Simulation summary

ωB97M(2)//PBE0-D3(BJ) run on gas-phase reaction CH3CH(CH3)NHCCH → CH3CHCH2 + CHCNH2 (remark: not checked against measurements) finished: 298 K enthalpy of reaction = 82.8 kJ mol⁻¹
PBE0-D3(BJ) run on gas-phase reaction VO(OiPr)3 + H2O → VO(OH)(OiPr)2 + iPrOH (remark: not checked against measurements) finished: molar enthalpy of reaction, Δ_rH_m, at 298 K = 19.0 kJ mol⁻¹, ΔS(298 K, 1 bar) for the reaction = 48 J/(mol K)
CCSD(T)//PBE0-D3(BJ) run on gas-phase reaction Al(OtBu)3 → Al(OH)(OtBu)2 + Me2C=CH2 (remark: not checked against measurements) finished: molar enthalpy of reaction, Δ_rH_m, at 298 K = 59.3 kJ mol⁻¹
ωB97M-V//ωB97X-D3(BJ) run on vapor-phase exchange reaction of Si(CH3)3(N(CH3)2) with AlCl3 producing SiCl(CH3)2(N(CH3)2) and Al(CH3)Cl2 (remark: not checked against measurements) finished: H(products) − H(reactants) at 298 K = 14.6 kJ mol⁻¹, reaction free energy ΔG at 100 °C and 1 bar = 9.2 kJ mol⁻¹, reaction free energy ΔG at 200 °C and 1 bar = 8.1 kJ mol⁻¹, reaction free energy ΔG at 300 °C and 1 bar = 7.1 kJ mol⁻¹, reaction free energy ΔG at 400 °C and 1 bar = 6.1 kJ mol⁻¹
PW6B95-D3(BJ)//ωB97X-D3(BJ) run on ligand redistribution InF3(g) + AlH3(g) → InHF2(g) + AlH2F(g) (remark: not checked against measurements) finished: H(products) − H(reactants) at 298 K = -173.5 kJ mol⁻¹
ωB97M-V//PBE0-D3(BJ) run on gas-phase reaction SiCl4 + NH3 → SiCl3(NH2) + HCl finished: molar enthalpy of reaction, Δ_rH_m, at 298 K = 14.5 kJ mol⁻¹, ΔG_rxn at 298 K and 1 bar = 8 kJ mol⁻¹, ΔG_rxn at 500 K and 1 bar = 4 kJ mol⁻¹, ΔG_rxn at 700 K and 1 bar = -2 kJ mol⁻¹
r²SCAN-D4//ωB97X-D3(BJ) run on ligand redistribution AlCl3(g) + Al(C2H5)3(g) → Al(C2H5)Cl2(g) + Al(C2H5)2Cl(g) (remark: not checked against measurements) finished: H(products) − H(reactants) at 298 K = -38.0 kJ mol⁻¹
r²SCAN-D4//PBE0-D3(BJ) run on gas-phase reaction Y(iPr-fmd)3 + NH3 → Y(NH2)(iPr-fmd)2 + HiPr-fmd, iPr-fmd: N,N'-diisopropylformamidinato (remark: not checked against measurements) finished: molar enthalpy of reaction, Δ_rH_m, at 298 K = 117.9 kJ mol⁻¹
r²SCAN-D4//ωB97X-D3(BJ) (ωB97X-V for some structures) run on gas-phase oxidative addition of SiH2Cl2 to Ru(C6H6) to form RuH(SiHCl2)(C6H6) (remark: the same calculation in ωB97M-V missed its lab check on transition metals' reaction enthalpies) finished: H(products) − H(reactants) at 298 K = -269.5 kJ mol⁻¹
ωB97M(2)//PBE0-D3(BJ) run on gas-phase reaction (CH3)2NNH2 → N(CH3)2 + NH2 (remark: not checked against measurements) finished: 298 K enthalpy of reaction = 265.2 kJ mol⁻¹
optB88-vdW//PBE0-D3(BJ) run on gas-phase reaction AlH3(N(CH3)3) → AlH3 + N(CH3)3 (remark: the same calculation in ωB97M-V missed its lab check) finished: 298 K enthalpy of reaction = 127.6 kJ mol⁻¹
ωB97M-V//ωB97X-D3(BJ) run on protonolysis reaction Rh(CH2CHCH2)3(g) + HCl(g) → Rh(CH2CHCH2)2Cl(g) + CH3CHCH2(g) (remark: this method missed its lab check on transition metals' reaction enthalpies) finished: H(products) − H(reactants) at 298 K = -41.4 kJ mol⁻¹, reaction free energy ΔG at 100 °C and 1 bar = -62.5 kJ mol⁻¹, reaction free energy ΔG at 200 °C and 1 bar = -67.4 kJ mol⁻¹, reaction free energy ΔG at 300 °C and 1 bar = -72.0 kJ mol⁻¹, reaction free energy ΔG at 400 °C and 1 bar = -76.4 kJ mol⁻¹
ωB97M-V//ωB97X-D3(BJ) run on the gas-phase silylation TaF5 + Si2Cl6 → Ta(SiCl3)F4 + SiCl3F (remark: not checked against measurements) finished: H(products) − H(reactants) at 298 K = 31.4 kJ mol⁻¹, reaction free energy ΔG at 100 °C and 1 bar = 24.6 kJ mol⁻¹, reaction free energy ΔG at 200 °C and 1 bar = 22.7 kJ mol⁻¹, reaction free energy ΔG at 300 °C and 1 bar = 20.6 kJ mol⁻¹, reaction free energy ΔG at 400 °C and 1 bar = 18.6 kJ mol⁻¹
rev-vdW-DF2//PBE0-D3(BJ) run on gas-phase reaction Cu(dmap)2 → Cu(dmap) + dmap, dmap: 1-dimethylamino-2-propoxide (remark: not checked against measurements) finished: 298 K enthalpy of reaction = 308.2 kJ mol⁻¹
PW6B95-D3(BJ)//ωB97X-D3(BJ) run on bimolecular gas-phase abstraction step H + WOCl4 → WOCl3 + HCl (remark: the same calculation in ωB97M-V missed its lab check on transition metals' reaction enthalpies; strong spin-orbit coupling is left out) finished: H(products) − H(reactants) at 298 K = -142.5 kJ mol⁻¹
r²SCAN-D4//PBE0-D3(BJ) run on gas-phase reaction Zn(OEt)2 → Zn(OH)(OEt) + C2H4 (remark: not checked against measurements) finished: molar enthalpy of reaction, Δ_rH_m, at 298 K = 57.8 kJ mol⁻¹
ωB97M-V//ωB97X-D3(BJ) run on ligand redistribution SiBr4(g) + AlH3(g) → SiHBr3(g) + AlH2Br(g) (remark: not checked against measurements) finished: H(products) − H(reactants) at 298 K = -81.3 kJ mol⁻¹, reaction free energy ΔG at 100 °C and 1 bar = -93.0 kJ mol⁻¹, reaction free energy ΔG at 200 °C and 1 bar = -96.5 kJ mol⁻¹, reaction free energy ΔG at 300 °C and 1 bar = -99.9 kJ mol⁻¹, reaction free energy ΔG at 400 °C and 1 bar = -103.3 kJ mol⁻¹
CCSD(T)//PBE0-D3(BJ) run on gas-phase reaction CH3CH(OH)CH2NCH2 → CH3CHCHNCH2 + H2O (remark: not checked against measurements) finished: 298 K enthalpy of reaction = 37.7 kJ mol⁻¹
PW6B95-D3(BJ)//ωB97X-D3(BJ) run on ligand redistribution AlCl3(g) + AlH3(g) → AlHCl2(g) + AlH2Cl(g) (remark: not checked against measurements) finished: H(products) − H(reactants) at 298 K = -18.9 kJ mol⁻¹
ωB97M(2)//PBE0-D3(BJ) run on gas-phase reaction SiCl3OCH(CH2N(CH3)2)(CH3) → SiCl3OC(CH2)(CH3) + HN(CH3)2 (remark: not checked against measurements) finished: 298 K enthalpy of reaction = 84.5 kJ mol⁻¹
PW6B95-D3(BJ)//ωB97X-D3(BJ) run on gas-phase insertion pathway from HfI4 + SiH2 to Hf(SiH2I)I3 (remark: the same calculation in ωB97M-V missed its lab check on transition metals' reaction enthalpies; the bond is only partly broken in the product) finished: H(products) − H(reactants) at 298 K = -157.8 kJ mol⁻¹
ωB97M(2)//PBE0-D3(BJ) run on the gas-phase reaction SiCl3(OiPr) → SiHCl3 + Me2CO (remark: not checked against measurements) finished: molar enthalpy of reaction, Δ_rH_m, at 298 K = 165.2 kJ mol⁻¹
PBE0-D3(BJ)//ωB97X-D3(BJ) run on CuCl + N2O → CuOCl + N2 (O transfer, gas phase) (remark: the same calculation in ωB97M-V missed its lab check on transition metals' reaction enthalpies) finished: H(products) − H(reactants) at 298 K = -8.6 kJ mol⁻¹
PBE0-D3(BJ)//ωB97X-D3(BJ) run on the gas-phase oxidative addition Rh(C2H4)2(acac) + H2O → RhH(C2H4)2(acac)(OH), acac: acetylacetonate (remark: the same calculation in ωB97M-V missed its lab check on transition metals' reaction enthalpies) finished: H(products) − H(reactants) at 298 K = 117.6 kJ mol⁻¹